Calculated properties

K₃Cl₂Br (space group P3̄m1); PBEsol+D3; calculated energy gap 4.69 eV
Cu₂ZnTiS₂Se₂ (space group Ama2); PBEsol; calculated energy gap 0.00 eV
intermetallic TiCr₅Tl₂ (space group P4̄m2); r2SCAN; calculated energy gap 0.00 eV
Fe2PtNi3 (space group P4/mmm), -0.8% biaxial strain in the (001) plane; PBEsol; calculated energy gap 0.00 eV
intermetallic Ti₃MoCu₃ (space group R3m), 1.5 GPa; r2SCAN; calculated energy gap 0.00 eV
titanium bismuth aluminum oxide TiBi₂AlO₆ (space group R3); PBEsol+SOC; calculated energy gap 0.00 eV
SrNi2O6 (space group P-31m), on the lattice of SrPt2O6; HSE06; calculated energy gap 0.00 eV
V₃GeO₈ (space group Immm); PBEsol; calculated energy gap 0.00 eV
intermetallic Co₄NiCu₃ (space group R3̄m); r2SCAN; calculated energy gap 0.00 eV
intermetallic NbCo₂ (space group P6₃/mmc), ε_biax = -0.8% in the (0001) plane; HISS; calculated energy gap 0.00 eV; vs lab value: unstrained NbCo2 (MgCu2 type, Fd-3m): band gap 0 eV (a metal, no gap)
rubidium potassium phosphide RbKP₆ (space group P4/mcc); evGW@r2SCAN; calculated energy gap 2.88 eV
magnesium cadmium copper oxide Mg₂CdCu₄O₇ (space group R3m); SOGGA; calculated energy gap 0.00 eV
calcium dioxide (space group I4/mmm); PBEsol; calculated energy gap 2.92 eV
CoRh6Ag (space group P4/mmm); HISS (remark: not the ground state); calculated energy gap 0.00 eV
SnSc2Te4 (space group R-3m); HSEsol; calculated energy gap 0.00 eV
C₄H₃N₃ (space group Pc), 6 GPa; GLLB-SC; calculated energy gap 5.82 eV